Calculated properties

Within revPBE, YVN2Br2 in R3m (remark: doubtful: it includes the strain energy of another functional's geometry) is found to have a formation energy per atom of -0.97 eV/atom.
Within PBE, Mo4GaSe8 in F-43m (remark: doubtful: it includes the strain energy of another functional's geometry) is found to have a formation energy per atom of -0.57 eV/atom.
Within MACE-MPA-0 (machine-learned potential), ordered Ge<sub>0.5</sub>Sn<sub>0.5</sub>Pb<sub>2</sub>C<sub>2</sub> in Imm2 is found to have a formation energy per atom of 1.09 eV/atom.
BaHfMgO<sub>6</sub>Ti in F-43m was studied in PBEsol, where its formation energy per atom equals -2.97 eV/atom.
cubic ErReNi₄ in F-43m, No. 216 was studied in PET-OMat-S (machine-learned potential), where its formation energy per atom equals -0.05 eV/atom.
B<sub>4</sub>Ge in R-3m was studied in PBEsol, where its formation energy per atom equals 0.30 eV/atom.
Within PBE, GeInSbSe<sub>4</sub> in I-4m2 (remark: doubtful: it includes the strain energy of another functional's geometry) is found to have a formation energy per atom of -0.20 eV/atom.
CuGd<sub>3</sub>S<sub>7</sub>Sn in P6<sub>3</sub> was studied in PBE+U, where its formation energy per atom equals -1.70 eV/atom.